DFT results

tetragonal Mg2Co2Sn (P4/mbm) was studied in DFT-PBEsol, where its electronic density of states near the Fermi level (within about 0.2 eV) equals 0.654 states/eV per atom, its spin polarisation near the Fermi level equals 20.64 %, its Hill shear modulus equals 39.54 GPa, its E_Hill equals 104.3 GPa, its second-order elastic constant C11 equals 165.2 GPa and its second-order elastic constant C12 equals 109.4 GPa.